| formula | space group | theory | average nearest-neighbor distance around Sc (CN = 6) [angstrom] |
|---|---|---|---|
| MgSc2HfN4 | P2/m, no. 10 | r²SCAN | 2.244 |